Calculated properties

| crystal | space group | case | method | remark | result |
|---|---|---|---|---|---|
| TaTiGe2(010) | Amm2 | 9.0 Å thick film | DFT (PBEsol) | - | density of states within about 0.2 eV of the Fermi energy 0.795 states/eV per atom |
| Pt2Ni | - | (0001) film, about 13 Å thick ({111} on the underlying cubic axes) | DFT (PBE) | - | density of states within about 0.2 eV of the Fermi energy 1.457 states/eV per atom; electron spin polarization in an energy window around E_F -57.03 %; maximum local spin moment 0.918 Bohr magnetons |
| InPdLi2(110) | F-43m | 8.9 Å thick film | PW91 | - | density of states within about 0.2 eV of the Fermi energy 0.481 states/eV per atom |
| WSi3C4(11-20) | P3m1 | 7.8 Å thick film | r2SCAN+SOC | - | density of states within about 0.2 eV of the Fermi energy 0.220 states/eV per atom |
| Ta2NbTe6 | C2/m | (010) surface, 5.4 Å film | r2SCAN meta-GGA | - | density of states within about 0.2 eV of the Fermi energy 0.596 states/eV per atom |
| TiGeSi | F222 | - | BLYP | - | density of states within about 0.2 eV of the Fermi energy 0.363 states/eV per atom |
| NbSiC2(11-20) | R3m | 8.0 Å thick film | DFT (PBE) | - | density of states within about 0.2 eV of the Fermi energy 0.279 states/eV per atom |
| MoGe2 | Pnma | (100) surface, 12.6 Å film | DFT-LDA | - | density of states within about 0.2 eV of the Fermi energy 0.491 states/eV per atom |
| hcp Pb(0001) | P6_3/mmc | 14.6 Å thick film | SCAN | - | density of states within about 0.2 eV of the Fermi energy 0.650 states/eV per atom |
| Hf2CN(10-10) | P-3m1 | 5.5 Å thick film | r2SCAN+SOC | - | density of states within about 0.2 eV of the Fermi energy 0.690 states/eV per atom |
| W3Nb(010) | Cmmm | 4.5 Å thick film | DFT (PBEsol) | doubtful | density of states within about 0.2 eV of the Fermi energy 1.062 states/eV per atom |
| Al2GaCaAs(11-20) | P3m1 | 6.3 Å thick film | DFT-LDA | - | density of states within about 0.2 eV of the Fermi energy 0.419 states/eV per atom |
| PdBr2 | R-3m | nanosheet, 2-layer slab | DFT-LDA | - | density of states within about 0.2 eV of the Fermi energy 1.787 states/eV per atom |
| ordered TiSi0.5Ge0.5(010) | P2_1/m | 7.3 Å thick film | DFT (PBEsol) | - | density of states within about 0.2 eV of the Fermi energy 0.712 states/eV per atom |
| CrB-type VB(001) | Cmcm | 10.4 Å thick film | DFT-LDA | - | density of states within about 0.2 eV of the Fermi energy 0.481 states/eV per atom |
| CdAu | - | slab model of the (11-20) surface, approximately 8 Å thick | PBE+D4 | doubtful | density of states within about 0.2 eV of the Fermi energy 0.456 states/eV per atom |